crystal & symmetry & case & functional & remark & electron band mass [m₀] \\
\hline
Cu$_3$In$_2$ScO$_6$ & C2/m, #12 & - & PBEsol & - & 0.59 \\
ordered Sn$_{0.25}$Si$_{0.75}$O$_2$ & C2/m, #12 & - & r2SCAN & - & 0.39 \\
Sc$_3$BiO$_6$ & R3, #146 & - & revPBE & - & 1.32 \\
ordered K$_{0.5}$NaLi$_{0.5}$O & I4mm, #107 & - & PBEsol+D4 & - & 0.38 \\
Mg$_2$TiSiO$_6$ & Cm, #8 & - & mBJ & - & 2.03 \\
LaScAl$_2$O$_6$ & R3, #146 & - & PBEsol & doubtful & 3.37 \\
Cs4InNbBr12 & R-3m & +1.6% uniaxial strain along [11-20], other dimensions held & PBEsol & doubtful & 2.67 \\
Tl$_2$Na$_3$Ag$_3$Se$_4$ & Cm, #8 & - & RPBE & doubtful & 0.57 \\